Simulation summary

compound	case	method	remark	result
dangling bond on a silicon atom with two Si and one O nearest neighbors, in the vicinity of the HfSiO₄/Si(001) interface	0.6 Å into the Si from interface 2, the lower (001) face of Si against HfSiO4, total charge 0, reaction: Si-Cl + H2O → Si-OH + HCl	HISS	one path at one site in one model; the molecule starts bonded to another atom; more than one step, with one saddle converged; not checked against measurements	ETS − EIS 1.60 eV
an O vacancy near the interface of amorphous HfO2 on amorphous SiO2 (model 2)	1.0 Å into the amorphous HfO2 from interface 1, total charge 0, reaction: the O vacancy + H2 → 2 H on its cations	HSE06 hybrid DFT	one path at one site in one model; the H2 is bound to the site; not checked against measurements	ETS − EIS 0.07 eV; reverse reaction barrier 1.33 eV; energy of reaction (final minus initial state) -1.27 eV
•Si≡Si3 defect near the SiO₂/Si(001) interface in model 3	0.8 Å into the Si from interface 2, total charge 0, reaction: Si• + HF → Si-F + H	HSE06 hybrid DFT	one path at one site in one model; the released atom ends up bonded, not free; not checked against measurements	ETS − EIS 1.10 eV
missing O atom near the interface of amorphous Al₂O₃ with amorphous SiO₂	6.1 Å into the amorphous SiO2 from interface 1, total charge 0, reaction: among the atoms of Si-Si + HF, a step that breaks F-H and forms Si-H and Si-F	RPBE	one path at one site in one model; a more direct path may be much lower; may include a change elsewhere in the stack; the reactants have a lower arrangement; not checked against measurements	ETS − EIS 0.02 eV
single O vacancy in the near-interface region of an amorphous Al₂O₃/(2̄01)-oriented β-Ga₂O₃ structure	3.3 Å into the β-Ga2O3 from interface 1, total charge +2, reaction: H in the O vacancy + H on a nearby anion → the vacancy + H2	r2SCAN meta-GGA	one path at one site in one model; not checked against measurements	ETS − EIS 1.62 eV; reverse reaction barrier 0.98 eV; energy of reaction (final minus initial state) 0.64 eV
dangling bond on an As atom bonded to two Ga and one As, near the interface of Al₂O₃ deposited on the As-terminated GaAs(001) surface	1.6 Å into the GaAs from interface 2, the lower As-terminated (001) face of GaAs against Al2O3, total charge 0, reaction: As-H + H′2 → As-H′ + HH′	r2SCAN+rVV10	one path at one site in one model; an end point may not be fully relaxed; the climb out of an intermediate well exceeds this barrier; more than one step, with one saddle converged; not checked against measurements	ETS − EIS 0.67 eV
a Ge dangling bond (backed by three Ge) near the interface of HfO2 on Ge(001)	0.7 Å into the Ge from interface 2, the lower (001) face of Ge against HfO2, total charge 0, reaction: Ge• + HF → Ge-F + H	LC-ωPBE	one path at one site in one model; the released atom ends up bonded, not free; an end point may not be fully relaxed; not checked against measurements	ETS − EIS 0.19 eV
SiO₂ on Si₀.₅Ge₀.₅(001) strained to the silicon lattice	Si dangling bond (backed by two Si and one Ge, a model of the Pb1 centre) near the interface, 1.0 Å into the Si0.5Ge0.5 from interface 1, total charge 0, reaction: Si• + NH3 → Si-NH2 + H	HISS	one path at one site in one model; the bonds that change differ from those named; the released atom ends up bonded, not free; not checked against measurements	ETS − EIS 1.87 eV
near-interface C dangling bond with three Si back-bonds at SiO₂ on both polar faces of 4H-SiC, in model 4	0.7 Å into the 4H-SiC from interface 2, the C face, (000-1), of 4H-SiC against SiO2, total charge 0, reaction: C• + H2 → C-H + H	LC-ωPBE	one path at one site in one model; the same calculation in HSE06 missed its lab check	ETS − EIS 0.47 eV; reverse reaction barrier 0.51 eV; energy of reaction (final minus initial state) -0.04 eV
O vacancy near the interface of SiO₂ on Si-strained Si₀.₇₅Ge₀.₂₅(001)	5.7 Å into the amorphous SiO2 from interface 1, total charge 0, reaction: Si-Si + HF → Si-F + H-Si	HSE06 hybrid DFT	one path at one site in one model; an end point may not be fully relaxed; the reactants have a lower arrangement; not checked against measurements	ETS − EIS 1.30 eV; energy of reaction (final minus initial state) -2.58 eV
normal Al–O bond near the Al₂O₃/Si interface on the (001) face	1.8 Å into the amorphous Al2O3 from interface 1, the upper (001) face of Si against Al2O3, total charge 0, reaction: Al-O + H2 → Al-H + H-O	HSE06 hybrid DFT	one path at one site in one model; not checked against measurements	ETS − EIS 1.38 eV; reverse reaction barrier 0.56 eV; energy of reaction (final minus initial state) 0.81 eV
Si₂Ge≡Ge• centre near the SiO₂/relaxed Si₀.₂₅Ge₀.₇₅(001) interface	0.9 Å into the Si0.25Ge0.75 from interface 1, total charge 0, reaction: Ge-H + H2O → Ge-OH + H2	HSE06 hybrid DFT	one path at one site in one model; the reactants have a lower arrangement; not checked against measurements	ETS − EIS 1.85 eV